First-principles data

Task: estimate the hybrid DFT (HSE06) result for a vanadium-for-Pt substitution in trigonal Zr2SnPtS8 (zirconium tin platinum sulfide) in P-3m1 (substitution level 1/4).
Answer: computed widest gap near the Fermi level 0.538 eV, net spin moment of the cell 1 μB and largest spin moment on one atom 1.395 μB